Calculated properties

a free-standing rock-salt (Fm-3m) MgO(110) slab with 10 cation layers (2×2 cell, with 2 NH3 taken up on each face per 50 Å² cell) was studied in r²SCAN+rVV10 (remark: not checked against measurements), where its γ_surf (mean of both faces, relative to the crystal and free NH3 at 0 K) equals 1.40 J/m^2 and its energy relative to the bulk rock salt (Fm-3m) phase and free NH3 at 0 K equals 216.0 meV per cation.
a freestanding ZrO2 membrane with (110) faces and 8 cation layers, derived from the monoclinic P21/c polymorph (at -3% biaxial strain, bare) was studied in HSE06 on r²SCAN+rVV10 geometries (remark: not checked against measurements), where its γ_surf (mean of both faces, relative to the equally strained crystal) equals 1.51 J/m^2, its energy above the unstrained bulk P21/c phase equals 499.7 meV per cation, its E_rel of the parent bulk at equal strain (ref. unstrained bulk m-phase, P21/c) equals 72.1 meV per cation and its absolute electrostatic potential energy difference between the vacuum regions on either side of the slab equals 0.00 eV.
Within RPBE//rev-vdW-DF2, IrSi(201) surface in Pnma (outer planes as cut: Ir/Si/Si/Ir at depths of 0.0/0.4/0.7/1.1 Å, axes: 5.6 × 3.3 × 6.3 Å) (remark: not checked against measurements) is found to have a γ_surf of 2.12 J/m^2.
Within one-shot HSE06 on r²SCAN+rVV10 orbitals and geometries, a freestanding Hf0.5Zr0.5O2 membrane with (111) faces and 5 cation layers, derived from the monoclinic P21/c polymorph (Hf and Zr in alternate planes, 1×2 cell, bare) (remark: not checked against measurements) is found to have a γ_surf (mean of both faces) of 1.29 J/m^2 and a ΔE_tot w.r.t. the bulk P21/c phase of 395.5 meV per cation.
Si2V(11-20) surface in P6222 (outer planes as cut: V2Si2/Si2/VSi2/V2Si4 at depths of 0.0/0.1/1.2/2.3 Å) was studied in rev-vdW-DF2 (remark: not checked against measurements), where its γ_surf equals 2.25 J/m^2.
an unsupported 3-cation-layer slab model of the rutile (P42/mnm) TiO2 (100) surface (bare) was studied in LDA on r²SCAN+rVV10 geometries (remark: not checked against measurements), where its γ_surf (mean of both faces) equals 1.18 J/m^2 and its absolute electrostatic potential energy difference between the vacuum regions on either side of the slab equals 0.00 eV.
Within r²SCAN on r²SCAN+rVV10 geometries, a free-standing (110) film of 4 cation layers cut from rutile (P42/mnm) GeO2 (2×1 cell, with 1 NH3 taken up on each face per 36 Å² cell) (remark: not checked against measurements) is found to have a γ_surf (mean of both faces, relative to the crystal and free NH3 at 0 K) of 0.46 J/m^2, an excess energy over bulk rutile (space group P42/mnm) and isolated NH3 at 0 K of 128.0 meV per cation and an E_ads per NH3 on the clean slab (negative if exothermic) of -1.562 eV.
a free-standing (10-10) film of 6 cation layers cut from wurtzite (P63mc) AlN (at +2% biaxial strain, bare) was studied in r²SCAN on r²SCAN+rVV10 geometries (remark: not checked against measurements), where its γ_surf (mean of both faces, relative to the equally strained crystal) equals 2.15 J/m^2, its energy relative to the bulk wurtzite (P63mc) phase without strain equals 378.0 meV per cation, its energy of the equally strained crystal that it was cut from relative to the bulk wurtzite (P63mc) phase without strain equals 19.3 meV per cation and its absolute electrostatic potential energy difference between the vacuum regions on either side of the slab equals 0.00 eV.
a free-standing (112) slab of tetragonal (P42/nmc) HfO2 with 8 cation layers (indexed on a 3.6 × 3.6 × 5.2 Å cell, with 1 × (O replaced by 2 Cl) on each face per 36 Å² cell) was studied in r²SCAN on r²SCAN+rVV10 geometries (remark: not checked against measurements; it may have no barrier to the lower form; only metastable), where its γ_surf (mean of both faces, relative to the crystal and free HCl and H2O at 0 K) equals 0.58 J/m^2, its relative energy ΔE with the bulk m-phase (P21/c) and isolated HCl and H2O at 0 K as reference states equals 311.0 meV per cation, its ΔE per O → 2 Cl exchange vs. the bare slab (HCl in, H2O out, negative if favorable) equals -2.855 eV and its absolute electrostatic potential energy difference between the vacuum regions on either side of the slab equals 0.00 eV.
Within optB88-vdW//rev-vdW-DF2, AlNi(210) surface in Pm-3m (outer planes as cut: Al/Ni/Al/Ni at depths of 0.0/0.6/1.3/1.9 Å) (remark: not checked against measurements) is found to have a γ_surf (at mid-range chemical potentials) of 1.85 J/m^2.
Within PBEsol on r²SCAN+rVV10 geometries, a free-standing (001) film of 11 cation layers cut from rutile (P42/mnm) SnO2 (bare) (remark: not checked against measurements) is found to have a γ_surf (mean of both faces) of 1.99 J/m^2, an E − E_bulk(rutile, P42/mnm) of 508.4 meV per cation and an absolute electrostatic potential energy difference between the vacuum regions on either side of the slab of 0.00 eV.
Within r²SCAN+rVV10 on rescaled PBEsol geometries, NiSi2(111) surface (fluorite structure, unreconstructed, terrace ending in a whole Si-Ni-Si layer) (remark: not checked against measurements) is found to have a γ_surf of 1.36 J/m^2.
Within HSE06 on r²SCAN+rVV10 geometries, a free-standing (10-10) film of 3 cation layers cut from hexagonal (P-3m1) La2O3 (indexed on a 3.9 × 3.9 × 6.1 Å cell, bare) (remark: not checked against measurements) is found to have a γ_surf (mean of both faces) of 1.35 J/m^2, an energy relative to the bulk hexagonal (P-3m1) phase of 669.7 meV per cation and an absolute electrostatic potential energy difference between the vacuum regions on either side of the slab of 0.01 eV.
Rh2Si(012) surface in Pnma (outer planes as cut: Si/Rh/Rh/Rh2 at depths of 0.0/0.2/0.3/0.9 Å, axes: 5.5 × 3.9 × 7.4 Å) was studied in optB88-vdW//rev-vdW-DF2 (remark: not checked against measurements), where its γ_surf equals 2.20 J/m^2.
Within optB88-vdW//rev-vdW-DF2, Pd2Si(10-11) surface in P-62m (outer planes as cut: Si/Pd/Pd/Pd at depths of 0.0/0.2/0.7/1.0 Å) (remark: not checked against measurements) is found to have a γ_surf (at mid-range chemical potentials) of 1.68 J/m^2.
The (210) surface of RuAl in Pm-3m (unreconstructed, vicinal to (110), second lowest-energy edge termination in PBEsol at midway chemical potentials, whose least coordinated atom is Ru with 8 neighbours, with 0.5 fewer Al atoms per period than the crystal and its terraces would have) was studied in LDA on rescaled PBEsol geometries (remark: not checked against measurements), where its γ_surf (chemical potentials midway between the pure elements' limits) equals 3.63 J/m^2.
Within RPBE//rev-vdW-DF2, the (112) surface of CuAl2 in I4/mcm (outer planes as cut: Al2Cu2/Al/Al/Al2Cu2 at depths of 0.0/0.7/1.4/2.1 Å, axes: 6.0 × 6.0 × 4.9 Å) (remark: not checked against measurements) is found to have a γ_surf (at mid-range chemical potentials) of 1.27 J/m^2.
SiTi(110) surface in Pnma (outer planes as cut: Si/Si/Ti/Ti at depths of 0.0/0.3/0.7/1.2 Å, axes: 6.5 × 3.6 × 5.0 Å) was studied in optB88-vdW//rev-vdW-DF2 (remark: not checked against measurements), where its γ_surf (at mid-range chemical potentials) equals 1.96 J/m^2.
Within DFT (PBEsol), NTi(221) surface in Fm-3m (unreconstructed, vicinal to N-ended (111), lowest-energy edge termination in PBEsol at midway chemical potentials, whose least coordinated atom is N with 3 neighbours, with 0.67 fewer N atoms per period than the crystal and its terraces would have) (remark: not checked against measurements) is found to have a γ_surf (chemical potentials midway between the pure elements' limits) of 3.34 J/m^2.
a free-standing (100) film of 6 cation layers cut from θ (C2/m) Al2O3 (indexed on a 11.8 × 2.9 × 5.6 Å cell, at +2% biaxial strain, bare) was studied in LDA on r²SCAN+rVV10 geometries (remark: not checked against measurements), where its γ_surf (mean of both faces, relative to the equally strained crystal) equals 1.00 J/m^2, its energy relative to the bulk α (corundum, R-3c) phase without strain equals 324.9 meV per cation, its energy of the equally strained crystal that it was cut from relative to the bulk α (corundum, R-3c) phase without strain equals 149.4 meV per cation and its absolute electrostatic potential energy difference between the vacuum regions on either side of the slab equals 0.00 eV.
RhSi(100) surface in Pnma (outer planes as cut: Si/Rh2/Si/Si at depths of 0.0/1.0/2.1/2.8 Å, axes: 5.6 × 3.1 × 6.4 Å) was studied in rev-vdW-DF2 (remark: not checked against measurements), where its γ_surf equals 2.65 J/m^2.
NiSi(011) surface in Pnma (outer planes as cut: Ni2/Si2/Si2/Ni2 at depths of 0.0/0.8/1.7/2.5 Å, axes: 5.2 × 3.4 × 5.6 Å) was studied in rev-vdW-DF2 (remark: not checked against measurements), where its γ_surf equals 2.57 J/m^2.
Within PBEsol on r²SCAN+rVV10 geometries, a free-standing β-Ga2O3 (001) slab (C2/m phase) with 6 cation layers (indexed on a 12.2 × 3.0 × 5.8 Å cell, 2×1 cell, with 1 NH3 taken up on each face per 37 Å² cell) (remark: not checked against measurements) is found to have a γ_surf (mean of both faces, relative to the crystal and free NH3 at 0 K) of 0.56 J/m^2, an energy relative to the bulk β (C2/m) phase and free NH3 at 0 K of 108.0 meV per cation and an E_ads per NH3 on the clean slab (negative if exothermic) of -2.000 eV.
Within RPBE//rev-vdW-DF2, Al3Zr(112) surface in I4/mmm (outer planes as cut: AlZr/Al2/AlZr/Al2 at depths of 0.0/0.7/1.4/2.1 Å, axes: 4.0 × 4.0 × 17.3 Å) (remark: not checked against measurements) is found to have a γ_surf (at mid-range chemical potentials) of 1.66 J/m^2.